Computed values

With r²SCAN, we obtain for VLa$_{31}$ in P4/mmm, #123 a magnetic moment of 0.00 μB/atom. Calculations on the (110) surface of Sb3Te2S2 in C2/m with r2SCAN+rVV10 (remark: perhaps lowered by a distortion) yield a γ$_{surf}$ of 0.23 J/m2. With r2SCAN+rVV10, we obtain for ZnMnB4C16N16 in P-3m1 (remark: the magnetic order is undecided) a largest atomic magnetic moment of 4.19 Bohr magnetons, a μ_0M_s of 0.10 T and a magnetic energy difference ΔE = E$_{other}$ − E$_{FM}$ (lowest-energy other order) of -1 meV per magnetic atom. With r²SCAN, we obtain for Hf$_2$Na$_4$Si$_3$O$_{12}$ in R$\bar{3}$c, #167 an average volume per atom of 12.7 Å^3/atom.